Computed values

Formula; Symmetry; Case; Theory; Remark; Result
MgCdPI; P3m1; -; PBE+D3(BJ); -; formation energy -0.49 eV per atom
ScInO3; R-3; -; LDA; -; atomic volume 11.8 Å3/atom
CsVI3; P6_3/mmc; collinear AFM, moments changing sign from one (0001) plane to the next; r²SCAN; -; net magnetic moment μ 0.00 μB/atom
In2GaSb3; I-4m2; -; LDA; doubtful; "isotropic shear modulus μ (Hill approximation) 23.69 GPa; polycrystalline Young's modulus (Hill) 61.21 GPa; elastic stiffness c11 83.12 GPa; elastic stiffness c12 25.52 GPa; elastic stiffness c13 37.93 GPa; elastic stiffness c33 71.99 GPa"